compound & case & theory & remark & result \\
\hline
amorphous InGaZnO₄ quenched at 3 K/ps & O atom (bonded to 1 In, 2 Ga and 1 Zn at 1.83 to 2.27 Å), defect-free, quenched sample 1 & LAK on r2SCAN geometries & such values missed their lab check; a learned potential made the glass & electric quadrupole coupling constant C_Q of the O-17 nucleus -2.56 MHz \\
amorphous oxide of Ga and Zn in the atomic ratio 2:1 & O atom (bonded to 2 Ga and 1 Zn; 1.91 Å from the defect) at interstitial H (charge -1; as a hydroxyl; nearest metals Ga at 2.5 Å, Ga at 2.5 Å, Zn at 2.9 Å, Ga at 3.0 Å and Ga at 3.2 Å) & r²SCAN & such values missed their lab check; a learned potential made the glass; metals trap two of the electrons, and in HSE06 such forms are almost never as stable as charge +1; includes a lasting rearrangement of the glass & electric quadrupole coupling constant C_Q of the O-17 nucleus 3.78 MHz; quadrupolar asymmetry parameter ηQ 0.77 \\